With r2SCAN+rVV10, we obtain for w-Al0.67Sc0.33N:Y with Y at 8.33% of cation sites ((0001) layer biaxially strained by +3%, one quasi-random Al28Sc16Y4N48 structure, one polar domain) (remark: not checked against measurements) an elastic constant C11 of 259 GPa, an elastic constant C12 of 137 GPa, an elastic constant C13 of 129 GPa, an elastic constant C33 of 134 GPa and an elastic constant C44 of 119 GPa. Calculations on yttrium-doped ZrO2 in the polar Pca2_1 phase, Y on 6.25% of cation sites with compensating V_O on 1.56% of O sites (film orientation (111), biaxial strain +2%, alloy model: one Zr30Y2O63 SQS, domain state: single, tensor axes: 1 = long axis, 3 = P direction from the fluorite reference) with DFT (LDA) (remark: not checked against measurements) yield an elastic constant C11 of 328 GPa, an elastic constant C22 of 372 GPa, an elastic constant C33 of 368 GPa, an elastic constant C23 of 122 GPa, an elastic constant C13 of 104 GPa and an elastic constant C12 of 129 GPa. Calculations on barium-doped HfO2 in the polar Pca2_1 phase, Ba on 3.12% of cation sites with compensating V_O on 1.56% of O sites (film orientation (111), biaxial strain -3%, alloy model: one Hf31BaO63 SQS, domain state: single, tensor axes: 1 = long axis, 3 = P direction from the fluorite reference) with DFT (LDA) (remark: not checked against measurements) yield an elastic constant C11 of 459 GPa, an elastic constant C22 of 393 GPa, an elastic constant C33 of 356 GPa, an elastic constant C23 of 132 GPa, an elastic constant C13 of 153 GPa and an elastic constant C12 of 198 GPa. Calculations on wurtzite AlN alloyed with Ca and Zr at 16.7% and 16.7% of the cation sites, respectively ((0001) layer biaxially strained by +2%, one quasi-random Al32Ca8Zr8N48 structure, one polar domain) with r2SCAN+rVV10 (remark: not checked against measurements) yield an elastic constant C11 of 252 GPa, an elastic constant C12 of 120 GPa, an elastic constant C13 of 109 GPa, an elastic constant C33 of 187 GPa and an elastic constant C44 of 92 GPa. With DFT-HSE06, we obtain for w-GaN:Er with Er at 41.7% of cation sites (0 GPa, Ga28Er20N48 quasirandom supercell, single configuration, one polar domain) (remark: not checked against measurements) an elastic constant C11 of 228 GPa, an elastic constant C12 of 120 GPa, an elastic constant C13 of 116 GPa, an elastic constant C33 of 192 GPa and an elastic constant C44 of 64 GPa. With DFT-HSE06, we obtain for wurtzite GaN alloyed with Li and Si at 8.33% and 16.7% of the cation sites, respectively (0 GPa, Ga36Si8Li4N48 quasirandom supercell, single configuration, one polar domain) (remark: not checked against measurements) an elastic constant C11 of 348 GPa, an elastic constant C12 of 122 GPa, an elastic constant C13 of 90 GPa, an elastic constant C33 of 382 GPa and an elastic constant C44 of 99 GPa. With DFT-PBEsol, we obtain for scandium-doped HfO2 in the polar Pca2_1 phase, Sc on 12.5% of cation sites with compensating V_O on 3.12% of O sites (film orientation (001), biaxial strain +2%, alloy model: one Hf28Sc4O62 SQS, domain state: single, tensor axes: 1 = long axis, 3 = P direction from the fluorite reference) (remark: not checked against measurements) an elastic constant C11 of 257 GPa, an elastic constant C22 of 343 GPa, an elastic constant C33 of 339 GPa, an elastic constant C23 of 104 GPa, an elastic constant C13 of 76 GPa and an elastic constant C12 of 78 GPa. With DFT-HSE06, we obtain for w-GaN:Sc with Sc at 41.7% of cation sites (0 GPa, Ga28Sc20N48 quasirandom supercell, single configuration, one polar domain) (remark: not checked against measurements) an elastic constant C11 of 280 GPa, an elastic constant C12 of 139 GPa, an elastic constant C13 of 126 GPa, an elastic constant C33 of 209 GPa and an elastic constant C44 of 80 GPa. With DFT-HSE06, we obtain for HfO2:(In,Nb) in the polar Pca2₁ phase, on 3.12% and 3.12% of cation sites respectively (fully relaxed, one Hf30InNbO64 special quasirandom structure (SQS), single-domain, x_1 along the long axis and x_3 along P, with P referenced to fluorite) (remark: not checked against measurements) an elastic constant C11 of 360 GPa, an elastic constant C22 of 417 GPa, an elastic constant C33 of 409 GPa, an elastic constant C23 of 132 GPa, an elastic constant C13 of 100 GPa and an elastic constant C12 of 137 GPa. Calculations on zinc-doped Hf0.5Zr0.5O2 in the polar Pca2_1 phase, Zn on 3.12% of cation sites with compensating V_O on 1.56% of O sites (film orientation (111), biaxial strain 0%, alloy model: one Zr16Hf15ZnO63 SQS, domain state: single, tensor axes: 1 = long axis, 3 = P direction from the fluorite reference) with DFT-r2SCAN (remark: not checked against measurements) yield an elastic constant C11 of 342 GPa, an elastic constant C22 of 383 GPa, an elastic constant C33 of 386 GPa, an elastic constant C23 of 126 GPa, an elastic constant C13 of 102 GPa and an elastic constant C12 of 129 GPa. With DFT-HSE06, we obtain for wurtzite-type AlN with In substituting 16.7% of the cations in c-axis-oriented columns (fully relaxed Al40In8N48 supercell, single-domain) (remark: not checked against measurements) an elastic constant C11 of 368 GPa, an elastic constant C12 of 136 GPa, an elastic constant C13 of 106 GPa, an elastic constant C33 of 360 GPa and an elastic constant C44 of 107 GPa. With DFT (LDA), we obtain for polar orthorhombic ZrO2 with Ti substituting for 6.25% of the cations (film orientation (111), biaxial strain 0%, alloy model: one Zr30Ti2O64 SQS, domain state: single, tensor axes: 1 = long axis, 3 = P direction from the fluorite reference) (remark: not checked against measurements) an elastic constant C11 of 383 GPa, an elastic constant C22 of 386 GPa, an elastic constant C33 of 367 GPa, an elastic constant C23 of 127 GPa, an elastic constant C13 of 116 GPa and an elastic constant C12 of 154 GPa.